DFT results

Formula & Case & Functional & Remark & Binding energy E$_b$ of the carbon 1s level with respect to the vacuum level of the surface without adsorbates (calibrated to one measured line) [eV] \\
\hline
α-cristobalite SiO$_2$(101) with 4.9 Q³ silanols/nm² & C atom (in C9H22O4V; bonded to H, O and 2 C; one of 3 alike) of the adsorbed product of the step O-H* + VO(OiPr)3 → O-V(OH)(OiPr)3*, 0.61 nm⁻² coverage & PBEsol ΔSCF on r²SCAN+rVV10 geometries & its lab check passed, but had no case like this; the product may have lower forms & 291.96 \\